formula & space group & functional & result & measured \\
\hline
BiSbO$_{3}$ & P2$_{1}$/c & r²SCAN & mass density 7.13 g/cm3; signed distance to the hull of all other phases (positive above) 14 meV per atom; cohesive energy of the solid 4.03 eV per atom & - \\
Ti2BO & I41/amd & r²SCAN & mass density 5.10 g/cm3; signed distance to the hull of all other phases (positive above) 37 meV per atom; cohesive energy of the solid 6.43 eV per atom; DOS at the Fermi level 0.41 per eV per atom & - \\
Ni$_{6}$GaGe$_{2}$Sb & P2$_{1}$/c & r²SCAN & mass density 8.69 g/cm3; signed distance to the hull of all other phases (positive above) 23 meV per atom; cohesive energy of the solid 4.37 eV per atom; DOS at the Fermi level 0.59 per eV per atom & - \\
mercury (Hg) & R-3m & r²SCAN & mass density 12.34 g/cm3; cohesive energy of the solid 0.46 eV per atom; DOS at the Fermi level 0.297 per eV per atom & density = 14.193 g/cm³ (solid, solid at melting point), cohesive energy = 68 kJ/mol (solid) \\
LaCo$_{4}$B & P6/mmm & r²SCAN & mass density 8.20 g/cm3; signed distance to the hull of all other phases (positive above) 96 meV per atom; cohesive energy of the solid 4.94 eV per atom; DOS at the Fermi level 0.56 per eV per atom & - \\
Zn$_{2}$GeSiP$_{4}$ & I-4 & r²SCAN & mass density 3.80 g/cm3; signed distance to the hull of all other phases (positive above) 0 meV per atom; cohesive energy of the solid 3.48 eV per atom & - \\
LaZr$_{35}$ & P6/mmm & r²SCAN & mass density 6.55 g/cm3; signed distance to the hull of all other phases (positive above) 32 meV per atom; cohesive energy of the solid 5.61 eV per atom; DOS at the Fermi level 0.85 per eV per atom & - \\
NdZnAsO & P4/nmm & r²SCAN & mass density 6.77 g/cm3; signed distance to the hull of all other phases (positive above) -92 meV per atom & - \\
CuAlTa$_{4}$Te$_{4}$ & P422 & r2SCAN+rVV10 & mass density 8.42 g/cm3; signed distance to the hull of all other phases (positive above) 49 meV per atom; cohesive energy of the solid 5.46 eV per atom; DOS at the Fermi level 0.12 per eV per atom & - \\
CaHf$_{4}$Ge$_{4}$ & P2$_{1}$/c & r²SCAN & mass density 9.78 g/cm3; signed distance to the hull of all other phases (positive above) 41 meV per atom; cohesive energy of the solid 5.50 eV per atom; DOS at the Fermi level 0.59 per eV per atom & - \\
calcium erbium sulfide (CaEr$_{2}$S$_{4}$) & Pnma & r²SCAN & mass density 5.16 g/cm3; signed distance to the hull of all other phases (positive above) -9 meV per atom & density = 5.18 g/cm³ (orthorhombic) \\
magnesium bismuthate (Bi$_{2}$MgO$_{6}$) & I4/m & r²SCAN & mass density 6.26 g/cm3; signed distance to the hull of all other phases (positive above) 98 meV per atom; cohesive energy of the solid 3.89 eV per atom & - \\